{"compound": "Ti6N2O(10-10)", "space_group": "P-31m, trigonal", "system": "4.5 Å film", "method": "r²SCAN", "mean NN distance [Å]": 1.958, "film thickness measured between the outermost atomic centers [Å]": 2.882, "minimum interatomic distance [Å]": 1.900}
{"compound": "yttrium niobium iridium antimonide (YNbIr2Sb2)", "space_group": "Pmn21, orthorhombic", "system": "(100) face, 8.9 Å film", "method": "r²SCAN", "mean NN distance [Å]": 2.613, "film thickness measured between the outermost atomic centers [Å]": 7.076, "minimum interatomic distance [Å]": 2.469}
{"compound": "intermetallic Ti3Ga", "system": "(111)-oriented film, about 9 Å thick, with Zn for the outermost Ga", "method": "GGA-PBEsol", "mean NN distance [Å]": 2.738, "geometric thickness (center to center of the outermost atoms) [Å]": 6.846, "substituent–host nearest-neighbor distance in the film [Å]": 2.790}
{"compound": "lithium niobium tungsten oxide (LiNbWO6)", "space_group": "P-421m, tetragonal", "system": "(100) face, 9.4 Å film", "method": "GGA-PBEsol", "mean NN distance [Å]": 1.839, "film thickness measured between the outermost atomic centers [Å]": 9.329, "minimum interatomic distance [Å]": 1.755}
{"compound": "ScRu3Sn2", "space_group": "P-3m1", "system": "(10-10) surface, 7.8 Å film", "method": "r²SCAN", "mean NN distance [Å]": 2.648, "film thickness measured between the outermost atomic centers [Å]": 6.595, "minimum interatomic distance [Å]": 2.540}
{"compound": "intermetallic CaMg4Pd2(001)", "space_group": "P42/mnm, tetragonal", "system": "4.4 Å film", "method": "r²SCAN", "mean NN distance [Å]": 2.623, "film thickness measured between the outermost atomic centers [Å]": 2.488, "minimum interatomic distance [Å]": 2.558}
{"compound": "yttrium scandium germanide (YScGe2)", "space_group": "Pmc21, orthorhombic", "system": "(110) face, 9.4 Å film", "method": "r²SCAN", "mean NN distance [Å]": 2.683, "film thickness measured between the outermost atomic centers [Å]": 8.352, "minimum interatomic distance [Å]": 2.488}
{"compound": "intermetallic Ni2CuAl2(11-20)", "space_group": "P3m1, trigonal", "system": "7.9 Å film", "method": "r²SCAN", "mean NN distance [Å]": 2.376, "film thickness measured between the outermost atomic centers [Å]": 6.111, "minimum interatomic distance [Å]": 2.317}
{"compound": "scandium gold silicide (ScAu2Si)", "space_group": "Cmcm, orthorhombic", "system": "(001) face, 13.9 Å film", "method": "GGA-PBEsol", "mean NN distance [Å]": 2.531, "film thickness measured between the outermost atomic centers [Å]": 12.56, "minimum interatomic distance [Å]": 2.361}
{"compound": "zirconium molybdenum germanide (Zr2MoGe2)", "space_group": "P4/mbm, tetragonal", "system": "(100) face, 6.8 Å film", "method": "r²SCAN", "mean NN distance [Å]": 2.677, "film thickness measured between the outermost atomic centers [Å]": 5.627, "minimum interatomic distance [Å]": 2.633}
{"compound": "HfZrCuSi4", "system": "(001) film, about 7 Å thick (on the ordered crystal's own axes), with Au for the outermost Cu", "method": "GGA-PBEsol", "mean NN distance [Å]": 2.514, "geometric thickness (center to center of the outermost atoms) [Å]": 5.899, "substituent–host nearest-neighbor distance in the film [Å]": 2.466}
{"compound": "titanium molybdenum sulfide (TiMo2S6)", "space_group": "Cm, monoclinic", "system": "two-dimensional (2D) nanosheet, 1 layer", "method": "r2SCAN+D3(BJ)", "mean NN distance [Å]": 2.396, "geometric thickness (center to center of the outermost atoms) [Å]": 3.166, "cell parameter a [Å]": 3.215, "b lattice parameter [Å]": 16.80}
{"compound": "WCu4Al3", "space_group": "P4/mmm", "system": "(110) surface, 7.8 Å film", "method": "r²SCAN", "mean NN distance [Å]": 2.493, "film thickness measured between the outermost atomic centers [Å]": 6.477, "minimum interatomic distance [Å]": 2.448}
{"compound": "magnesium aluminum boride (MgAlB4)", "space_group": "P6/mmm, hexagonal", "system": "(11-20) face, 7.6 Å film", "method": "r²SCAN", "mean NN distance [Å]": 1.921, "film thickness measured between the outermost atomic centers [Å]": 6.379, "minimum interatomic distance [Å]": 1.627}
{"compound": "Cd3ZnS3Te(010)", "space_group": "Cm, monoclinic", "system": "8.3 Å film", "method": "HSE06", "mean NN distance [Å]": 2.443, "film thickness measured between the outermost atomic centers [Å]": 7.331, "minimum interatomic distance [Å]": 2.277}
{"compound": "intermetallic Rh2Co3(101)", "space_group": "I4/mmm, tetragonal", "system": "7.7 Å film", "method": "GGA-PBEsol", "mean NN distance [Å]": 2.416, "film thickness measured between the outermost atomic centers [Å]": 6.766, "minimum interatomic distance [Å]": 2.330}